{"formula": "In5NP2As2", "sg": "R3m, rhombohedral", "case": "under biaxial strain of -1.6% in the (0001) plane", "xc": "MACE-MPA-0 (machine-learned potential)", "volume per atom [A^3/atom]": 24.9}
{"formula": "Cd6Se4TeS", "sg": "Cm, monoclinic", "xc": "PET-OMat-S (machine-learned potential)", "volume per atom [A^3/atom]": 30.2}
{"formula": "Cs2KAt3", "sg": "P-3m1, trigonal", "xc": "DFT-PBEsol", "second-order elastic constant C13 [GPa]": 8.36, "second-order elastic constant C33 [GPa]": 12.81, "second-order elastic constant C44 [GPa]": 8.00, "Poisson's ratio (Hill)": 0.306, "longitudinal sound velocity vl (polycrystalline) [km s⁻¹]": 1.807, "polycrystalline transverse sound velocity [km s⁻¹]": 0.956}
{"formula": "InGa2AlSb2As2", "sg": "Amm2, orthorhombic", "xc": "DFT-r2SCAN", "maximum zone-centre vibrational frequency of the computational cell [1/cm]": 331.6, "mixing energy relative to InGa2AlSb4 and InGa2AlAs4 in the Amm2 structure [meV/atom]": 34.11}